bare Cu(111) surface, surface Cu atom (bonded to 9 Cu, and to Si of the adsorbate; level with the adsorbate-free surface's top heavy atom; Cu-Cu 2.47 to 2.55 Å, Cu-adsorbate Si 2.74 Å) beside the adsorbed product of the step SiMe3* → SiMe2* + Me* (earlier: SiMe3(NMe2) dissociates at its bond to NMe2), 1.14 nm⁻² coverage; PBEsol ΔSCF on r²SCAN+rVV10 geometries (remark: its lab check passed, but had no case like this; the product may have lower forms); Cu 2p3/2 core-level binding energy relative to E_F (calibrated against one experimental peak) 932.63 eV; Cu 2p3/2 binding energy shift relative to the substrate peak -0.19 eV